Simulation summary

Compound  Symmetry  System  Functional  Remark  Isotropic hyperfine coupling constant of ¹⁷⁷Hf [MHz]  Axial part (A∥ − A_iso)/2 of the ¹⁷⁷Hf hyperfine tensor [MHz]
hafnium(IV) oxide (HfO2)  Pca21, No. 29  scandium–aluminum complex (Sc_{Hf}–Al_{Hf}), charge -1, spin 1/2, about C1 symmetry, nucleus: Hf with 7 O at 2.03 to 2.29 Å, 2.29 Å from the atom with the most spin  HSE06  this charge is never the stable one; the electron may be partly the host's own; the isotropic part lacks core polarization  -9.36  -0.24